According to r2SCAN+U, Nb2CoCa2O8 (No. 15) has a Curie point temperature of 0.76 K, a TMF of 8.9 K, a TCW of 8.9 K and a width of the magnon spectrum of 3.7 meV.